First-principles data

| Compound | Space group | Functional | Calculated direct gap Eg^dir [eV] |
|---|---|---|---|
| CaO6Pt3 | Cmmm | HSE06 | 1.11 |
| O8P2SrTi | C2/c | HSE06 | 4.56 |